With PBEsol, we obtain for EuLaPt2Zn2 in P-3m1 a mean atomic volume of 21 Å3/atom.

Calculations on tetragonal Ca$_{2}$Sn$_{2}$AsP in P4mm with LDA (VWN) yield a calculated energy band gap of 0.0 eV.

Calculations on rhombohedral Bi$_{2}$Te$_{3}$ in R$\bar{3}$m with r2SCAN+D3(BJ) yield a lattice constant a of 4.393 Å, a lattice constant c of 31.37 Å, a mass per unit volume of 7.607 g/cm3, a nearest-neighbor distance averaged over all atoms of 3.098 Å, a shortest Bi–neighbor distance in the first coordination shell of 3.059 Å and a longest Bi–X distance (X = first-shell neighbor) of 3.255 Å. When it is measured, a = 4.38, c = 30.36 Å (trigonal, layered) and the density is 7.815 g/cm³ (tellurobismuthite).

Calculations on Mg2Zn2SSe3 in R3m with MACE-MPA-0 (machine-learned potential) (remark: without LO-TO splitting) yield a highest phonon wavenumber at q = 0 (without LO–TO splitting) of 355 cm⁻¹.

Calculations on Ba3P2O2Se6 in P-3m1 (-0.75% biaxial strain in the (0001) plane) with PET-OMat-S (machine-learned potential) yield a strain energy of 0.450 meV atom⁻¹ and a ⟨σ$_{∥}$⟩ (tension positive) of -0.339 GPa.

Calculations on TlSbTeO6 in P312 with r²SCAN yield a calculated lowest direct band-gap energy E$_{dir}$ of 2.516 eV.

With HSE06, we obtain for cubic TiRuAl$_{2}$ in Fm$\bar{3}$m (at the lattice parameters of TiAgAl$_{2}$) a magnetic moment per atom of 0.1 μB/atom.

With PET-OMat-S (machine-learned potential), we obtain for Ti2MnB6 in R-3m a stiffness matrix element C44 of 182.8 GPa, a VRH Poisson's ratio of 0.187, a v$_{L}$ (polycrystal) of 10.34 km s⁻¹, a transverse wave speed c$_{T}$ in a polycrystalline solid of 6.413 km s⁻¹ and a Debye temperature from elastic constants of 1042 K.

With r2SCAN+rVV10, we obtain for Ta2Si in P-3m1 (-2% biaxial strain in the (10-10) plane) a mean atomic volume of 17 Å3/atom.

With MACE-MPA-0 (machine-learned potential), we obtain for orthorhombic OsPt$_{5}$ in Cmmm (remark: without LO-TO splitting) a highest phonon wavenumber at q = 0 (without LO–TO splitting) of 170 cm⁻¹.

With HSE12s, we obtain for rhombohedral Mo$_{2}$O$_{3}$ in R$\bar{3}$c (+0.5% axial strain in the [11$\bar{2}$0] direction) a DOS near E$_{F}$ (about ±0.2 eV) of 0.112 states/eV per atom.

Calculations on BaSrCu3O5 in Amm2 with r²SCAN yield an E$_{form}$ of -1.6 eV/atom.

Calculations on Fr2AsOClF4 in I4mm with PBEsol (remark: doubtful) yield a harmonic average of the effective mass of holes over crystal directions of 4.336 m_e.

With LDA, we obtain for V3Pd2 in I4/mmm a DOS near E$_{F}$ (about ±0.2 eV) of 0.888 states/eV per atom.

With BEEF-vdW, we obtain for monoclinic RbKAuP in P2$_{1}$/m a calculated lowest direct band-gap energy E$_{dir}$ of 1.092 eV.

With LDA, we obtain for monoclinic In$_{2}$AlGaAs$_{2}$Sb$_{2}$ in Pm (+3% (001) biaxial strain, out-of-plane dimension fixed) a strain energy of 19.11 meV atom⁻¹ and a ⟨σ$_{∥}$⟩ (tension positive) of 3.529 GPa.